DFT results

crystal	symmetry	case	theory	remark	electron affinity [eV]
GaInAsSb	P3m1	(11-20) surface, 4.4 Å film	DFT-PBEsol	-	3.54
TiSiC<sub>2</sub>(11-20) slab	#186	slab thickness = 8.0 Å	DFT-PBE	-	3.41
GeSb<sub>2</sub>STe<sub>3</sub>	#160	two-dimensional (2D) nanosheet, layer count 2	DFT (LDA)	doubtful	4.70
HfSe<sub>2</sub>	-	two-dimensional (2D) nanosheet	HSE06@PBE	-	5.15
ordered Sn<sub>0.5</sub>Si<sub>0.5</sub>O<sub>2</sub>(100) slab	#82	slab thickness = 13.1 Å	DFT-PBE	-	5.48
Si<sub>2</sub>P<sub>2</sub>O(010) slab	#36	slab thickness = 6.4 Å	DFT-PBE	-	4.33
SiGe<sub>2</sub>N<sub>4</sub>(010) slab	#11	slab thickness = 7.6 Å	PBE0@PBE	-	4.22
Ga<sub>2</sub>NAs(11-20) slab	#156	slab thickness = 5.4 Å	DFT-PBEsol	-	4.39